Within harmonic transition-state theory on optB88-vdW//rev-vdW-DF2, the reaction Al(dmap)(CH3)2* → Al(CH3)2* + dmap* on Al-terminated θ-CuAl2(001) (dmap: 1-dimethylamino-2-propoxide) (remark: the same calculation in rev-vdW-DF2 missed its lab check on barriers) is found to have a 200 °C forward rate constant, log10(k/s⁻¹) of 1.6, a 300 °C forward rate constant, log10(k/s⁻¹) of 3.5, a 400 °C forward rate constant, log10(k/s⁻¹) of 4.8, a log10 of the reverse rate coefficient in s⁻¹ per surface site at 300 °C, for unit coverages of the reacting species of 6.5 and a common logarithm of the reaction probability per molecule striking the surface from the gas at 300 °C of -0.4.

The reaction SiMe3(NMe2) → SiMe3* + NMe2* (with further changes of bonds; SiMe3(NMe2) = (dimethylamino)trimethylsilane) on Cu2O(100) with 5.6 bridging OH per nm² (a model of copper's native oxide) (1.43 nm² cell, gas at 10 Pa) was studied in transition-state theory on r2SCAN+rVV10 (remark: this method missed its lab check on sticking probabilities; with estimated vibrations), where its base-10 logarithm of the Arrhenius A factor for reaction from the adsorbed precursor state in s⁻¹ at 250 °C equals 11.9 and its log k (base 10, k in s⁻¹) for the surface reaction from the adsorbed state at 250 °C equals -2.6.